Calculated properties

B4GeO7 in Pmn2_1, no. 31 was studied in HSE06, where its net magnetic moment μ equals 0.00 μ_B/atom.

Within r2SCAN, ordered CaHgZr0.5Ti1.5O6 in P2_1/c, no. 14 is found to have a bulk modulus of 190 GPa.

Within r²SCAN+rVV10, W2TeS3 in Cm is found to have a formation energy of -0.68 eV per atom.

Within r²SCAN+rVV10, Al2In4S9 in P6_3cm, no. 185 is found to have a computed energy band gap of 1.69 eV.